Computed values

| Compound | Space group | System | Functional | Remark | Result |
|---|---|---|---|---|---|
| monoclinic copper beryllium germanide (Cu29Be3Ge4) | Cm, monoclinic | - | r²SCAN | - | elastic shear modulus 48 GPa; Young's modulus 132 GPa |
| hexagonal rhodium platinum bismuth antimonide (Rh2PtBi2Sb) | P6_3/mmc, hexagonal | neutral Pt vacancy, in the platinum-rich limit | r2SCAN+rVV10 | - | E_f 0.43 eV |
| orthorhombic zirconium tungsten copper carbide (Zr9W3CuC11) | Amm2, orthorhombic | treated as non-magnetic | r²SCAN | - | mass density 8.59 g/cm^3; cohesive energy 7.44 eV per atom; DOS at E_F 0.308 per eV per atom |
| tetragonal nickel palladium indium nitride (Ni4Pd2In2N) | I4/mmm, tetragonal | (114) facet, treated as non-magnetic | r²SCAN | - | vacuum work function 4.74 eV |
| orthorhombic Cu2S5Si2 | Cmc2_1, orthorhombic | - | HSE06 | - | calculated electronic band gap 2.66 eV |
| monoclinic titanium diphosphide | C2/m, monoclinic | - | r²SCAN | - | magnetic moment per atom 0.00 μB/atom |
| Zn14InGa3O20 | Pm | - | r²SCAN | - | magnetic moment per atom 0.00 μB/atom |
| tetragonal barium manganese oxide (Ba3MnO5) | I4/mcm, tetragonal | - | r²SCAN | - | elastic shear modulus 37 GPa; Young's modulus 95 GPa |
| LiScHf4Zr15O39 | P1 | (011) surface | r²SCAN | may be polar | surface formation energy 1.26 J/m2 |
| hexagonal KPtSr2YZn3 | P-6m2, hexagonal | - | r2SCAN+rVV10 | - | mass density 4.44 g/cm^3; decomposition energy ΔE_d (compound minus competing phases) 44 meV per atom; cohesive energy 2.98 eV per atom; DOS at E_F 0.62 per eV per atom |
| tetragonal intermetallic Pd2AuHg | P4/mmm, tetragonal | - | r²SCAN | - | magnetic moment per atom 0.00 μB/atom |
| tetragonal magnesium orthotitanate | P4_122, tetragonal | - | HSE06 | - | calculated electronic band gap 5.23 eV |
| tetragonal barium titanium niobium oxide (Ba4Ti2Nb4O13) | I4/mmm, tetragonal | - | a learned potential, on a structure that the potential relaxed and DFT didn't | - | equilibrium volume V_0 from ML force field relaxation only (no DFT relaxation) 13.62 A^3/atom; MLIP formation energy (MLIP-relaxed structure, no DFT relaxation) -3.037 eV per atom; ML-potential decomposition energy (negative if stable, structure relaxed by the potential and not by DFT) 45 meV per atom |
| HfZr2S6 | P-31m | - | r²SCAN | - | r2SCAN electronic dielectric constant 7.95 |
| MgSnO2(OH)2 | P21/c | - | r2SCAN+rVV10 | - | magnetic moment per atom 0.00 μB/atom |
| trigonal titanium platinum carbide (Ti7Pt2C6) | P-3m1, trigonal | - | r²SCAN | - | formation energy per atom -0.93 eV per atom |
| orthorhombic germanium diselenide | Fdd2, orthorhombic | - | r2SCAN+rVV10 | - | magnetic moment per atom 0.00 μB/atom |
| rhombohedral lead magnesium sulfide (Pb3MgS4) | R-3m, rhombohedral | - | r²SCAN | - | r2SCAN electronic dielectric constant 10.60 |
| rhombohedral Bi2GeNiO6 | R3, rhombohedral | - | r²SCAN | - | mass density 8.95 g/cm^3; decomposition energy ΔE_d (compound minus competing phases) 66 meV per atom; cohesive energy 4.42 eV per atom |
| hexagonal titanium molybdenum tin carbide (Ti2Mo2SnC3) | P6_3/mmc, hexagonal | - | r²SCAN | - | magnetic moment per atom 0.00 μB/atom |
| rhombohedral gadolinium thorium uranium oxide (Gd2Th2UO10) | R-3m, rhombohedral | - | r²SCAN | - | average volume per atom 13.8 A^3/atom |
| orthorhombic AlAsGe2 | Pmm2, orthorhombic | - | r2SCAN+rVV10 | - | magnetic moment per atom 0.00 μB/atom |
| cubic intermetallic YScRu2 | Fm-3m, cubic | - | r²SCAN | - | formation energy per atom -0.40 eV per atom |
| orthorhombic titanium aluminum silicide (Ti4Al3Si) | Pmma, orthorhombic | - | r²SCAN | - | average volume per atom 15.5 A^3/atom |